Crystal, Symmetry, System, Functional, Remark, Result
the reaction C2H6* → 2 CH3* on Al-terminated NiAl(100), -, -, RPBE//rev-vdW-DF2, -, "intrinsic activation energy of the surface step, from the adsorbed reactant 2.17 eV; transition-state energy referenced to the vapour-phase reactant 2.25 eV"
low-density amorphous InGaZnO4 (4.75 g/cm³), -, "O atom (neighbours Ga at 1.85 Å (which has 5 O), Ga at 1.90 Å (5 O), Ga at 1.91 Å (5 O)), pristine, quenched model 5, 1 eV broadening, energies calibrated against the measured ZnO peak", LAK with a full core hole on r2SCAN geometries, not checked against measurements; a learned potential made the glass, "σ_peak (O K-edge absorption, 1st of 3 peaks) 1.23 Mb; σ_peak (O K-edge, 2nd of 3 peaks) 0.91 Mb; oxygen K-edge X-ray absorption cross section at peak 3 of 3 0.47 Mb"
wurtzite ZnO, "P63mc, #186", "Tc-on-Zn substitution, total magnetization (μB): 3 for q = +2, 4 for q = +1, metastable minimum for q = +2", HSE06, "from an extrapolated curve; such barriers missed their lab check, and real ones can be far lower", "classical electron-capture energy barrier from the crossing of the configuration-coordinate curves, initial charge +2 0.07 eV; activation barrier for capture of an electron at charge +2, Marcus model 0.06 eV; Marcus barrier for hole capture in charge state +1 0.12 eV"
"bare CoSi2(111), ending in a Si-Co-Si trilayer", -, "ordered monolayer of the amine C4H11N (R-NH2 → RNH2*, R = butyl), 3.28 molecules/nm², 2 per cell", rev-vdW-DF2, this kind of calculation missed its lab check; not every molecule is bonded to the surface, "height of the monolayer's topmost atom above that of the uncoated surface, excluding hydrogen atoms 4.9 Å"
α-GaN, -, "Zn-In pair (Zn_Ga–In_Ga), N↑ − N↓ equivalent to 1 μB at q = 0 and 0 μB at q = -1", DD-r2SCAN, -, charge-state transition level (0/-) referenced to the VBM 0.63 eV; charge-state transition level (0/-) under the CBM 3.06 eV
Ti(CH3)Cl3 adsorbed on Si-terminated C54-TiSi2(111) precovered with 17.6 H per nm², -, 1.36 nm² cell, rev-vdW-DF2, "the surface itself rearranges; the layer rearranges into a higher form than its reference, and a lower one may exist; it may split as it lands; the layer has a lower arrangement that the search missed; the search may have missed a lower arrangement of the layer; may include a further rebuilding of the surface", q_Bader(ads) -0.89 e; adsorption-induced work function change 0.12 eV; highest harmonic wavenumber of the adsorbate 3033 1/cm
adsorbed Bi4 cluster on fully H-capped 4H-SiC(0001) (one Si–H bond per top-layer Si), -, energetically preferred flat adsorption geometry, r2SCAN+rVV10, -, minimum Bi–Bi distance within the cluster 2.93 Å; nearest-neighbour distance to surface H 3.19 Å; cluster charge by Bader (QTAIM) partitioning 0.07 e; total Hirshfeld spin moment of the cluster 0.0 μB; energy to detach the cluster from the support with its shape held frozen (positive if bound) 0.52 eV
4H-SiC (P63mc) with Mg on 6.25% of the C sites (3.0×10²¹ cm⁻³), -, "periodic array of neutral dopants, site beside 4 Si (quasi-cubic), at the undoped r2SCAN lattice, site symmetry 1, no spin-orbit coupling", TASK on r2SCAN geometries, "not checked against measurements; the structure may be peculiar to so small a cell; another form is close in energy, and other methods may prefer it", "calculated lowest in-gap IB mean energy, E − E_VBM 1.10 eV; calculated bottom of the lowest-lying impurity band within the bandgap, relative to the VBM 0.53 eV; calculated lowest gap impurity band, upper edge above the VBM 1.54 eV; occupation of the lowest dopant-induced band in the gap 100 %; localization on Mg of the lowest impurity band in the gap 5 %; share on Mg's neighbours of the lowest impurity band in the gap 50 %"
the aqueous cleavage of the Si-O bond of Si(CH3)2-O in the ring Si(CH3)2O(SiH2O)2 (a cluster model of a low-k organosilicate) by H3PO4, -, "3 further explicit waters, etchant at 1 mol/L, direct path with no adduct", B3LYP-D4/C-PCM, this method missed its lab check, ΔG at 25 °C from the lower to the upper of the two points defining the ωB97M-V barrier 103.0 kJ mol⁻¹
alpha-Al2O3, R-3c, "interstitial Ni, net spin 2 μB at charge +2 and 1 μB at charge +1", HSE06, such values missed their lab check, "reorganization energy in charge state +2, from the optimized geometry of charge state +1 1.53 eV; mean number of phonons emitted (Huang–Rhys factor) on relaxing in charge state +2 from the charge +1 geometry 20; effective phonon energy at charge +2, +2/+1 configuration coordinate 70 meV; reorganization energy in charge state +1, from the optimized geometry of charge state +2 1.53 eV; mean number of phonons emitted (Huang–Rhys factor) on relaxing in charge state +1 from the charge +2 geometry 20; effective phonon energy at charge +1, +2/+1 configuration coordinate 68 meV"
ZrSiO4, I41/amd, "P on Si's site, charge -2, spin 1/2, about C1 symmetry, nucleus: O with 1 P at 1.83 Å and 2 Zr at 2.04 to 2.09 Å, 1.83 Å from the atom with the most spin", r2SCAN on HSE06 geometries, this charge is never the stable one, Voronoi spin population of the atom 0.117 electrons
a-InGaZnO (In:Ga:Zn = 1:3:6), -, "Zn atom (bonded to 4 O; 3.65 Å from the defect) at interstitial H (charge +1; as a hydroxyl; nearest metals Ga at 2.4 Å, Ga at 2.5 Å, Zn at 2.6 Å, Zn at 2.7 Å and Ga at 2.9 Å)", r²SCAN, "not checked against measurements; a learned potential made the glass; without the cell's charged background, about 0.2 eV higher per unit of positive charge; with the core hole its sign may differ", initial-state Zn 1s core-level binding energy shift relative to the Zn average in the defect-free film 0.19 eV; initial-state zinc 1s core-electron binding energy minus that of the same atom without the defect 0.03 eV
"indium gallium oxide (amorphous, 3 In per 1 Ga)", -, "In atom (bonded to 6 O; 3.65 Å from the defect) at an O vacancy (charge 0; the missing O was bonded to 3 In and 1 Ga; nearest metals Ga at 1.6 Å, In at 2.0 Å, In at 2.3 Å, In at 2.7 Å and Ga at 3.4 Å)", r²SCAN, not checked against measurements; a learned potential made the glass; it may ionize in a larger cell; with the core hole its sign may differ, initial-state In 1s core-level binding energy shift relative to the In average in the defect-free film -0.13 eV; initial-state indium 1s core-electron binding energy minus that of the same atom without the defect -0.06 eV
wurtzite AlN, "P63mc, #186", "Zn-Zn pair (Zn_Al–Zn_Al), charge -1, spin 1/2, about Cs symmetry, nucleus: N with 3 Al at 1.85 to 1.87 Å and 1 Zn at 2.04 Å, 3.12 Å from the atom with the most spin", DD-PBE0 on HSE06 geometries, -, isotropic ¹⁴N hfcc 8.07 MHz; ¹⁴N dipolar HFCC A_dip (A∥ = A_iso + 2A_dip) 6.32 MHz; C_Q(¹⁴N) 1.36 MHz; Voronoi spin population of the atom 0.121 electrons
a-InGaZnO (In:Ga:Zn = 2:3:1), -, "In atom (bonded to 6 O; 3.09 Å from the defect) at interstitial H (charge -1; as H on metal; nearest metals In at 1.9 Å, In at 2.0 Å, Ga at 2.7 Å, In at 3.1 Å and Zn at 3.2 Å)", HSE06 on r2SCAN geometries, "such values missed their lab check, which had only other elements; a learned potential made the glass; usually not the lowest form at this charge; includes a lasting rearrangement of the glass", quadrupole coupling constant C_Q of ¹¹⁵In -99 MHz
a-Al2O3-coated a-InGaZn4O7, -, O atom (bonded to 3 Al at 1.72 to 1.88 Å and 1 Zn at 2.08 Å; 2.4 Å from the defect's centre; 2.0 Å into the amorphous Al2O3 from the interface) at an O vacancy (charge +2; 0.1 Å into the amorphous Al2O3 from the interface) in a stack, HSE06, one small model of the interface; includes a wider rearrangement of the stack, net charge on O from ground-state IAO population analysis -0.95 e